DFT results

Calculations on the gas-phase dissociative ionization e⁻ + HfCl2Br2 → HfCl2Br + Br⁺ + 2 e⁻ with PBE0-D3(BJ)//ωB97X-D3(BJ) (remark: not checked against measurements) yield a reaction threshold energy from thermochemistry at 0 K of 16.26 eV. With ωB97M-V//ωB97X-D3(BJ), we obtain for the gas-phase dissociative electron attachment e⁻ + Ta(NtBu)(NEtMe)3 → Ta(NtBu)(NEtMe)2 + NEtMe⁻ (remark: not checked against measurements) a reaction threshold energy from thermochemistry at 0 K of 3.43 eV. Calculations on the gas-phase dissociative electron attachment e⁻ + C2F5CH2OH → C2F5⁻ + CH2OH (parent molecule: 2,2,3,3,3-pentafluoro-1-propanol) with ωB97M-V//ωB97X-D3(BJ) (remark: not checked against measurements) yield a reaction threshold energy from thermochemistry at 0 K of 2.01 eV. With ωB97M-V//ωB97X-D3(BJ), we obtain for the gas-phase electron-impact dissociative ionization SO2F + e⁻ → F⁺ + SO2 + 2e⁻ (remark: not checked against measurements) a reaction threshold energy from thermochemistry at 0 K of 19.21 eV. With ωB97M-V//ωB97X-D3(BJ), we obtain for the electron-impact fragmentation of CoCl(CO)2 gas into the anion CoCl(CO)⁻ and the cation CO⁺ (remark: not checked against measurements; unsure, as CCSD(T) disagrees; spin-contaminated) a reaction threshold energy from thermochemistry at 0 K of 13.41 eV. With CCSD(T)//ωB97X-D3(BJ), we obtain for e + CF3COOH → HOCO + CF3+ + 2e (dissociative ionization, gas phase) (parent molecule: trifluoroacetic acid) a reaction threshold energy from thermochemistry at 0 K of 12.93 eV. With PBE0-D3(BJ)//ωB97X-D3(BJ), we obtain for the gas-phase dissociative electron attachment e⁻ + SnH3(vinyl) → SnH3⁻ + C2H3 (remark: not checked against measurements) a reaction threshold energy from thermochemistry at 0 K of 1.29 eV. With ωB97M-V//ωB97X-D3(BJ), we obtain for the gas-phase dissociative ionization e⁻ + POCl3 → PCl3 + O⁺ + 2 e⁻ (remark: not checked against measurements) a reaction threshold energy from thermochemistry at 0 K of 18.96 eV.